Calculated properties

ZrO2(-111) (monoclinic, clean surface), Cl atom (bonded to Hf) of intact adsorbed HfCl4, at a coverage of 0.75/nm² / r2SCAN+rVV10 (remark: partly dissociated, with a bond stretched by over 18%) / d(Cl–Hf) 2.34 angstrom / vertical distance above the highest heavy atom of the adsorbate-free surface 3.5 angstrom
a-Si3N4 surface at coverages of 4.3 nm⁻² for NH2 and 4.3 nm⁻² for NH, Cl atom (in Cl3Hf; bonded to Hf; one of 3 alike) of the adsorbed product of the step N-H* + HfCl4 → N-HfCl3* + HCl, at a coverage of 0.86/nm² / r2SCAN+rVV10 (remark: one small patch, and a learned potential made the glass; the surface is metastable, as it has a lower form; the product may have lower forms) / d(Cl–Hf) 2.41 angstrom / vertical distance above the highest heavy atom of the adsorbate-free surface 0.3 angstrom
Si(100)-(2×1) slab with one OH at the same end of every dimer in a row and one H at the opposite end, Cl atom (in Cl2Hf; bonded to Hf; one of 2 alike) of the adsorbed product of the step O-H* + O-HfCl3* → (O)2HfCl2* + HCl (earlier: HfCl4 binds at O-H and loses Cl as HCl), at a coverage of 0.85/nm² / r2SCAN+rVV10 (remark: the product may have lower forms) / d(Cl–Hf) 2.33 angstrom / vertical distance above the highest heavy atom of the adsorbate-free surface 2.8 angstrom
HfO2(-111) (monoclinic, clean surface), Cl atom (bonded to Hf) of intact adsorbed HfCl4, at a coverage of 0.76/nm² / r2SCAN+rVV10 (remark: partly dissociated, with a bond stretched by over 18%) / d(Cl–Hf) 2.33 angstrom / vertical distance above the highest heavy atom of the adsorbate-free surface 3.5 angstrom